Computed values

compound	space group	case	theory	remark	lattice thermal conductivity at 300 K (free paths limited by boundaries to 20 nm) [W/(m K)]	lattice thermal conductivity at 300 K (free paths limited by boundaries to 100 nm) [W/(m K)]	lattice thermal conductivity at 300 K (free paths limited by boundaries to 1000 nm) [W/(m K)]
4H-SiC	P63mc	Nb on Si's site, 4H polytype, quasi-cubic (k) Si site, charge -1, 2 unpaired electrons, no free-carrier scattering, 1e20 defects/cm³, averaged over directions	r2SCAN + T-matrix and Boltzmann transport	this method missed its lab check on dopants that give free carriers; the defect's scattering is probably a little low; leaves out scattering by the defect's spin or reorientation; rough, as its electronic state depends on the k-points	24.9	51.2	81.7